{"formula": "AlSb", "sg": "F-43m", "case": "B on Al's site, neutral", "xc": "PBEsol", "diagonal element of the isotropic on-site force-constant matrix of B [eV/Å²]": 8.5}
{"formula": "BN", "sg": "F-43m", "xc": "HSE06", "diagonal element of the isotropic on-site force-constant matrix of B [eV/Å²]": 34.8}
{"formula": "zinc-blende ZnSe", "sg": "F-43m", "case": "substitutional B on the Zn site, charge +1", "xc": "PBEsol", "diagonal element of the isotropic on-site force-constant matrix of B [eV/Å²]": 9.6}
{"formula": "4H-SiC", "sg": "P63mc", "case": "B on C's site, 4H polytype, quasi-cubic (k) C site, charge -1", "xc": "PBEsol", "smallest eigenvalue of the on-site force-constant matrix of B [eV/Å²]": 25.6, "on-site force constant of B along the intermediate principal axis [eV/Å²]": 26.0, "maximum principal value of the onsite force-constant tensor Φii of the boron atom [eV/Å²]": 26.0}
{"formula": "3C-GaP", "case": "substitutional B on the Ga site, neutral", "xc": "HSE06", "diagonal element of the isotropic on-site force-constant matrix of B [eV/Å²]": 11.7}
{"formula": "bixbyite In2O3", "sg": "Ia-3", "case": "B on In's site, C2-symmetric In site, neutral, B relaxed off the site, like an interstitial beside a vacancy", "xc": "r2SCAN", "smallest eigenvalue of the on-site force-constant matrix of B [eV/Å²]": 17.0, "on-site force constant of B along the intermediate principal axis [eV/Å²]": 35.9, "maximum principal value of the onsite force-constant tensor Φii of the boron atom [eV/Å²]": 39.5}
{"formula": "ZnInGaO₄", "sg": "R3m", "case": "substitutional B on the In site, ordered model, neutral, B relaxed off the site, like an interstitial beside a vacancy", "xc": "PBEsol", "remark": "its small supercell probably lowers the symmetry", "smallest eigenvalue of the on-site force-constant matrix of B [eV/Å²]": 14.0, "on-site force constant of B along the intermediate principal axis [eV/Å²]": 35.1, "maximum principal value of the onsite force-constant tensor Φii of the boron atom [eV/Å²]": 35.2}
{"formula": "zinc-blende InAs", "case": "substitutional B on the As site, charge -2", "xc": "HSE06", "diagonal element of the isotropic on-site force-constant matrix of B [eV/Å²]": 11.6}